DFT results

- fluorinated rutile SnO$_{2}$(110) surface (4.7 terminal and 4.7 bridging F per nm²) after adsorption of 4.7 HF per nm², removal of one surface atom as H2O(g), 1.29 nm^2 surface supercell: HSE06//r²SCAN+rVV10 (remark: not checked against measurements; a rebuilt layer, which a real surface needn't reach; an upper bound; sensitive to the slab's thickness) minimum removal energy over the sites sampled, any ligands coming from the surface 0.91 eV